DFT results

ordered Mg0.5Cd0.5O (space group C2/c) by DD-RSH-CAM -> theoretical band-gap energy 3.3 eV
ordered Ge0.75Si0.25 (space group P3m1), (0001)-plane biaxial strain: -1% by evGW0@r2SCAN -> theoretical band-gap energy 0.8 eV
La5C (space group R-3m) by r2SCAN+D3(BJ) -> theoretical band-gap energy 0.0 eV
GaAg2BaGe (space group I-4m2) by GGA-PBEsol -> theoretical band-gap energy 0.0 eV